formula; space group; system; functional; result
L12 yttrium trialuminide; -; He interstitial defect (He_i); r²SCAN; "binding energy of a single interstitial He atom -2.24 eV; relaxation volume Ω_rel of an interstitial helium atom 13.4 Å3; net cell magnetic moment change ΔM for one added He atom 0.00 Bohr magnetons"
CF3-functionalized Si(111) surface; -; -; GGA-PBEsol; energy of grafting 1.42 eV per site
C2 Sc1 Ta1; R-3m; -; r²SCAN; mean atomic volume 11.7 Å³/atom
CeAc2O5; R-3m; -; r²SCAN; "ρ 8.50 g/cm³; formation energy with respect to competing phases 55 meV per atom; cohesive energy Ec 6.76 eV atom⁻¹"
Be1 C1 N2; Pmc21; -; r2SCAN+rVV10; calculated energy gap 1.48 eV
lithium-doped SnSe with a dopant concentration of 10^20.3 cm⁻³, grown at 700 °C and anion share 1; -; -; HSE (33% exact exchange); acceptor ionisation energy 0.00219 eV
LaPt2Si2; P4/nmm; (101) surface; r²SCAN; surface energy σ 1.40 J/m²
Ga3 Ge4 Pt3; Im-3m; -; r²SCAN; mean atomic volume 17.1 Å³/atom